niobium metal, -1% biaxial strain parallel to (001); SevenNet-l3i5 (machine-learned potential); energy relative to the unstrained cell 2.110 meV/atom; mean in-plane stress, positive in tension -1.851 GPa
tetragonal hafnium dioxide, +3% biaxial strain parallel to (001); SevenNet-0 (machine-learned potential); energy relative to the unstrained cell 34.64 meV/atom; mean in-plane stress, positive in tension 16.02 GPa
SnGeSi2O8 in C2, +2% biaxial strain in the (010) plane; r2SCAN; energy relative to the unstrained cell 0.674 meV/atom; mean in-plane stress, positive in tension 0.725 GPa
BiSbTe₃, free-standing 2D crystal, both in-plane lattice constants changed by +3.2%; PBEsol; energy relative to the unstrained cell 13.68 meV/atom; mean in-plane stress, positive in tension 2.121 N/m
zinc-blende AlP in F-43m, +3.38% shear strain between [110] and [001]; PET-OMAD-S (machine-learned potential); energy relative to the unstrained cell 4.158 meV/atom; shear stress 1.900 GPa
rhombohedral zinc tin trioxide in R32, +2% biaxial strain parallel to (0001); MACE-MPA-0 (machine-learned potential); energy relative to the unstrained cell 8.675 meV/atom; mean in-plane stress, positive in tension 5.763 GPa
In4PAsSb2 in R3m, +2% biaxial strain in the (0001) plane; PBE; energy relative to the unstrained cell 6.883 meV/atom; mean in-plane stress, positive in tension 1.640 GPa
W2Mo3 in C2/m, -0.75% uniaxial strain along [100]; EAM (force field); energy relative to the unstrained cell 1.040 meV/atom; uniaxial stress, positive in tension -2.803 GPa
trigonal InGa₂P₃ in P3m1, -0.75% biaxial strain parallel to (0001); PET-OMAD-S (machine-learned potential); energy relative to the unstrained cell 1.200 meV/atom; mean in-plane stress, positive in tension -1.170 GPa
SnGeSi14 in P-42m, -4.5% uniaxial strain along [100], other dimensions held; GFN1-xTB (tight binding); energy relative to the unstrained cell 18.67 meV/atom; uniaxial stress, positive in tension -6.033 GPa
trigonal lanthanum silver oxysulfide in P3m1, +0.8% biaxial strain parallel to (0001); PBE; energy relative to the unstrained cell 1.814 meV/atom; mean in-plane stress, positive in tension 1.713 GPa
antifluorite lithia, (111)-plane biaxial strain: +1.6%, cell clamped out of plane; rigid-ion Morse (force field); energy relative to the unstrained cell 3.666 meV/atom; mean in-plane stress, positive in tension 4.266 GPa
Ga3NO3 in P63/m, -2.4% biaxial strain in the (10-10) plane; GFN1-xTB (tight binding); energy relative to the unstrained cell 7.653 meV/atom; mean in-plane stress, positive in tension -3.672 GPa
monoclinic Cu₂H₂OS in Pm, (001)-plane biaxial strain: +1.6%, cell clamped out of plane; optB88-vdW (remark: doubtful: it relaxed to a cell whose proportions differ from the given one's by over 8%); energy relative to the unstrained cell 2.612 meV/atom; mean in-plane stress, positive in tension 2.197 GPa
orthorhombic ordered Hf₀.₅Ti₀.₅Si₂ in Amm2, +3% biaxial strain parallel to (001); PET-OMat-S (machine-learned potential); energy relative to the unstrained cell 23.29 meV/atom; mean in-plane stress, positive in tension 7.669 GPa
orthorhombic ordered Ga₀.₅Al₀.₅P₀.₅Sb₀.₅ in Pmm2, shear strain of +6.75% between the [010] and [001] directions; PBEsol; energy relative to the unstrained cell 15.64 meV/atom; shear stress 3.049 GPa
orthorhombic La₃Si₂N₃O₄ in Immm, (001)-plane biaxial strain: +2.25%, cell clamped out of plane; MACE-MPA-0 (machine-learned potential); energy relative to the unstrained cell 15.11 meV/atom; mean in-plane stress, positive in tension 8.477 GPa
tetragonal Y₃Ge₆N₁₁ in P4bm, +1% biaxial strain parallel to (001); PET-OMAD-S+D3(BJ) (machine-learned potential); energy relative to the unstrained cell 1.395 meV/atom; mean in-plane stress, positive in tension 1.736 GPa
tetragonal ordered Ba₀.₅Sr₀.₅TiO₃ in I4mm, shear strain of +4.5% between the [001] and [100] directions; PBE (remark: doubtful: the reference from which the result counts may be unsound); energy relative to the unstrained cell 5.468 meV/atom
monoclinic Ge₅Si₉ in C2, +0.8% biaxial strain parallel to (001); MACE-MPA-0 (machine-learned potential); energy relative to the unstrained cell 1.211 meV/atom; mean in-plane stress, positive in tension 1.129 GPa
tetragonal NbScBa₂O₆ in P4/mmm, +0.5% [110] uniaxial strain; r2SCAN; energy relative to the unstrained cell 0.229 meV/atom; uniaxial stress, positive in tension 1.276 GPa
hexagonal AlMo₃C₂ in P6₃/mmc, -1.2% biaxial strain parallel to (0001); PET-OMAD-S (machine-learned potential); energy relative to the unstrained cell 3.302 meV/atom; mean in-plane stress, positive in tension -3.669 GPa
orthorhombic CoBaSO in Cmcm, +0.75% [010] uniaxial strain; CHGNet 0.3.0 (machine-learned potential); energy relative to the unstrained cell 0.082 meV/atom; uniaxial stress, positive in tension 0.192 GPa
trigonal PbSiP₂ in P3m1, +0.8% biaxial strain parallel to (0001); PBE+D3(BJ); energy relative to the unstrained cell 1.263 meV/atom; mean in-plane stress, positive in tension 1.017 GPa
fluorite calcium difluoride, +2% [001] uniaxial strain; PET-OMat-S (machine-learned potential); energy relative to the unstrained cell 2.391 meV/atom; uniaxial stress, positive in tension 2.727 GPa
SC16 gallium(III) arsenide in Pa-3, +1.5% biaxial strain parallel to (111); GFN1-xTB (tight binding); energy relative to the unstrained cell 3.049 meV/atom; mean in-plane stress, positive in tension 1.459 GPa
InGaS2 in P-6m2, +4.5% biaxial strain in the (0001) plane; MACE-MPA-0+D3(BJ) (machine-learned potential); energy relative to the unstrained cell 30.16 meV/atom; mean in-plane stress, positive in tension 4.096 GPa
hexagonal InMo₃Se₃ in P6₃/m, -3% [11-20] uniaxial strain; PBE; energy relative to the unstrained cell 1.844 meV/atom; uniaxial stress, positive in tension -0.815 GPa
orthorhombic Cu₃Ni₂Co in Pmmm, uniaxial strain ∥ [010]: -3%, transverse dimensions constant; EAM (force field); energy relative to the unstrained cell 6.641 meV/atom; uniaxial stress, positive in tension -6.514 GPa
LaYO3 in P3m1, -1% biaxial strain in the (10-10) plane; PBE; energy relative to the unstrained cell 0.842 meV/atom; mean in-plane stress, positive in tension -0.833 GPa
tetragonal InSc₂YN₄ in I-4m2, -0.75% biaxial strain parallel to (001); r2SCAN; energy relative to the unstrained cell 1.664 meV/atom; mean in-plane stress, positive in tension -2.881 GPa
hexagonal LuCsS₂ in P6₃/mmc, -3% biaxial strain parallel to (0001); PBEsol; energy relative to the unstrained cell 16.15 meV/atom; mean in-plane stress, positive in tension -3.265 GPa